- Hg2 Mg1 S1 Se2 (space group P3m1): PET-OMat-S (machine-learned potential) (remark: without LO-TO splitting) ω_max(Γ) 218 cm⁻¹
- Ge2 Pt2 Zn1 (space group P-3m1): PET-OMat-S (machine-learned potential) (remark: without LO-TO splitting) ω_max(Γ) 201 cm⁻¹